Formula; Symmetry; Case; Method; Density of states N(E) averaged over approximately EF ± 0.2 eV [states/eV per atom]
LaIr2P2; I4/mmm, no. 139; at 6 GPa; DFT (r2SCAN); 0.487